HSE06 on r2SCAN geometries gives an In atom (bonded to 5 O; to 6 O without the defect; 2.94 Å from the defect) at interstitial H (charge -1; as a hydroxyl; nearest metals Zn at 2.4 Å, In at 2.7 Å, In at 2.8 Å, Zn at 2.9 Å and In at 2.9 Å) in low-density a-InGaZnO₄ model with ρ = 4.75 g·cm⁻³ (remark: such values missed their lab check, which had only other elements; a learned potential made the glass; metals trap two of the electrons, and in HSE06 such forms are almost never as stable as charge +1; includes a lasting rearrangement of the glass; the sign means little, as η is near 1) a quadrupole coupling C_Q of ¹¹⁵In of 89 MHz.
r2SCAN+rVV10 gives the reaction O-H* + HfCp(NMe2)3 → O-Hf(C5H5)(NMe2)2* + HNMe2 (HfCp(NMe2)3 = (cyclopentadienyl)tris(dimethylamido)hafnium) at a full inhibitor layer of pivalic acid (bound by tBuCOOH + OH* → C5H9O2* + H2O; 2.8 per nm²) on a-SiO₂ with an OH site density of 4.1 sites/nm² (lateral cell area: 1.45 nm²) (remark: not checked against measurements; a spectator ligand has slipped on or left its metal; one patch of a glass that a learned potential made; the slab has a lower form) a transition-state energy (relative to the separated reactants) of 0.45 eV, an activation barrier (from the adsorbed state) of 1.34 eV, a shift of the transition-state energy by the inhibitor (inhibited less uninhibited surface, each at its best site) of 2.04 eV, a reaction energy (from the separated reactants to the adsorbed products) of 0.16 eV and a reaction energy (from the separated reactants to the separated products) of -0.05 eV.
optB88-vdW//r2SCAN+rVV10 predicts that the reaction MoCl5 → MoCl4* + Cl* at a full inhibitor layer of aniline (bound by aniline + OH* → C6H6N* + H2O; 3.9 per nm²), less one molecule per cell, on a-Ta₂O₅ with an OH site density of 4.7 sites/nm² (lateral cell area: 1.27 nm²) (remark: not checked against measurements; an unconfirmed saddle; one patch of a glass that a learned potential made; the slab has a lower form) has a transition-state energy (relative to the separated reactants) of -0.40 eV.
rev-vdW-DF2//r2SCAN+rVV10 gives SiMe3(NMe2) adsorbed on bare rutile SnO2(110) (coverage 0.78 per nm², reacted: its Si on 1 O, rearranged, and in the adsorbate 1 Si-C bond opened and 1 C-N bond formed) (remark: not checked against measurements; electrons probably enter the slab's conduction band, so it's sensitive to the cell and method; depends on the slab's thickness; other products may be lower) a reactive adsorption energy from the gas (negative if exothermic) of -3.04 eV.
DFT (r2SCAN) predicts that a Si dangling orbital (•Si≡Ge2Si) in the near-interface region of HfO₂/SiO₂ on (001)-oriented Si₀.₇₅Ge₀.₂₅ strained to the Si lattice (0.6 Å into the Si0.75Ge0.25 from interface 4, the lower (001) face of Si0.75Ge0.25 against SiO2, total charge 0, reaction: Si-H + HF → Si-F + H2) (remark: one path at one site in one model; not checked against measurements) has a forward barrier of 1.64 eV.
ωB97M-V//ωB97X-D3(BJ) predicts that bond cleavage in gaseous CrOCl₂⁻ yielding CrOCl⁻ and a neutral Cl atom (remark: not checked against measurements) has a dissociation energy at 0 K of 4.66 eV.
r2SCAN+rVV10 gives the etch step (*Si)SiBr3 + H2O(g) → *SiH + SiBr3(OH)(g) (H2O breaking the last Si-Si back bond) on Si(111), with one H on each top Si atom (1.15 nm² cell) (remark: this method missed its lab check on barriers) an activation barrier (from the adsorbed state) of 1.81 eV, a transition-state energy (relative to the separated reactants) of 1.59 eV, a reverse barrier (from the adsorbed products) of 2.50 eV and an overall barrier (largest rise from any state to a later one, desorption included) of 1.81 eV.
DD-PBE0 predicts that self-trapped holes (a peroxide at charge +2) in amorphous In-Zn oxide (In:Zn = 5:1) (on atoms within a few Å of an O site at the top of the valence band, originally bonded to Zn at 1.97 Å, Zn at 1.99 Å, In at 2.11 Å, In at 2.28 Å, Fermi level at the conduction band minimum, against the perfect film) (remark: a learned potential made the glass; not checked against measurements, and a related check on crystals missed; a single hole may be bound too weakly; one site in one model) has a formation energy (charge +1) of 1.55 eV.
transition-state theory on optB88-vdW//r2SCAN+rVV10 predicts that the reaction Mo(PhEt)2 → Mo(PhEt)* + PhEt* (Mo(PhEt)2 = bis(ethylbenzene)molybdenum) at a full inhibitor layer of bis(dimethylamino)dimethylsilane (bound by SiMe2(NMe2)2 → SiC4H12N* + C2H6N*; 1.1 per nm²), less one molecule per cell, on clean TiN(100) surface (10 Pa gas pressure, 1.78 nm² cell) (remark: not checked against measurements; from a constrained structure, not a true saddle; with estimated vibrations) has a log10 of the reverse rate constant in s⁻¹ (250 °C) of 2.2.
PBEsol ΔSCF on r2SCAN+rVV10 geometries gives an N atom (bonded to 2 C, and to Si of the surface) of intact adsorbed pyridine on bare β-Si₃N₄ (0001) surface (at a coverage of 0.67/nm²) (remark: its lab check passed, but had no case like this; the surface is metastable, as it has a lower form) a core-level N 1s binding energy (from the vacuum level of the adsorbate-free surface, calibrated to one measured line) of 403.85 eV and a core-level N 1s binding-energy shift (relative to the substrate's own line) of 1.04 eV.
B3LYP-D4/C-PCM with no outer waters gives aqueous [Co(OH)3(H2O)]⁻ (distorted tetrahedral, quartet) a shortest bond length from Co to hydroxide of 1.943 Å, a longest bond length from Co to hydroxide of 1.948 Å and a bond length from Co to water of 2.186 Å.
RPBE//r2SCAN+rVV10 gives the etch step CCl4(g) → CCl (on 3 W) + 3 Cl (each on 3 W) (CCl4 breaking its C-Cl bond) on clean W(110) slab (lateral cell area of 1.13 nm²) (remark: not checked against measurements) a reaction energy (from the separated reactants to the product) of -6.71 eV.